Computed values

With HSE06, we obtain for the point defect Mo_{Ta} in tantalum silicide (Ta₂Si) (I4/mcm, no. 140) (1-in-16 replacement) a density of states within about 0.4 eV of the Fermi level of 0.438 states/eV per atom.